{"formula": "[MoO2(H3SiO4)(OH)(H2O)2](aq) + H4SiO4(aq) = [MoO2(H3SiO4)2(H2O)2](aq) + H2O", "case": "ligand, in any protonation state: silicate", "xc": "PBE0-D3(BJ)/SMD//B3LYP-D4 with no outer waters", "remark": "not checked against measurements, and ωB97M-V/SMD's mean absolute error on binding constants is 8.1 log units", "decadic logarithm of Keq at 25 °C": -0.1}
{"formula": "ligand exchange between [GeF4(OH)2]²⁻ and HF in water (yielding [GeF5(OH)]²⁻ + H2O)", "xc": "r2SCAN-D4/SMD//B3LYP-D4 with 12 explicit outer waters", "remark": "not checked against measurements, and ωB97M-V/SMD's mean absolute error on binding constants is 1.8 log units", "decadic logarithm of Keq at 25 °C": 5.0}
{"formula": "aqueous equilibrium [WOF5]⁻ + HF ⇌ [WF6(OH)]⁻", "xc": "DLPNO-CCSD(T)/CBS//B3LYP-D4 plus ωB97M-V/SMD solvation with no outer waters", "remark": "not checked against measurements, and ωB97M-V/SMD's mean absolute error on binding constants is 8.1 log units", "decadic logarithm of Keq at 25 °C": -17.6}
{"formula": "the aqueous equilibrium [Ge(OH)5]⁻ + C4H6O6 ⇌ [Ge(C4H4O6)(OH)3(H2O)]⁻ + H2O", "case": "ligand, in any protonation state: L-tartrate", "xc": "PBE0-D3(BJ)/SMD//B3LYP-D4 with no outer waters", "remark": "not checked against measurements, and ωB97M-V/SMD's mean absolute error on binding constants is 8.1 log units", "decadic logarithm of Keq at 25 °C": 9.0}
{"formula": "the aqueous equilibrium [Sn(OH)6]²⁻ + HF ⇌ [SnF(OH)5]²⁻ + H2O", "xc": "ωB97M-V/SMD//B3LYP-D4 with 12 explicit outer waters", "remark": "not checked against measurements, and ωB97M-V/SMD's mean absolute error on binding constants is 1.8 log units", "decadic logarithm of Keq at 25 °C": 7.2, "standard Gibbs free energy of reaction at 25 °C [kJ/mol]": -41.3}
{"formula": "[TaO(OH)3(H2O)2](aq) + NH2OH(aq) = [Ta(NH2O)(OH)4(H2O)](aq) + H2O", "case": "ligand, in any protonation state: hydroxylamine", "xc": "ωB97M-V/SMD//B3LYP-D4 with 12 explicit outer waters", "remark": "not checked against measurements, and ωB97M-V/SMD's mean absolute error on binding constants is 1.8 log units", "decadic logarithm of Keq at 25 °C": 4.8, "standard Gibbs free energy of reaction at 25 °C [kJ/mol]": -27.1}
{"formula": "the aqueous equilibrium [WO3(OH)]⁻ + C4H6O6 ⇌ [WO2(C4H4O6)(OH)]⁻ + H2O", "case": "ligand, in any protonation state: L-tartrate", "xc": "ωB97M-V/SMD//B3LYP-D4 with 12 explicit outer waters", "remark": "not checked against measurements, and ωB97M-V/SMD's mean absolute error on binding constants is 1.8 log units", "decadic logarithm of Keq at 25 °C": 8.0, "standard Gibbs free energy of reaction at 25 °C [kJ/mol]": -45.9}
{"formula": "association equilibrium [WO4]²⁻ + C2H2O4 ⇄ [WO2(C2O4)(OH)2]²⁻ in aqueous medium", "case": "ligand, in any protonation state: oxalate", "xc": "ωB97M-V/SMD//B3LYP-D4 with 12 explicit outer waters", "remark": "not checked against measurements, and ωB97M-V/SMD's mean absolute error on binding constants is 1.8 log units", "decadic logarithm of Keq at 25 °C": 12.6, "standard Gibbs free energy of reaction at 25 °C [kJ/mol]": -72.1}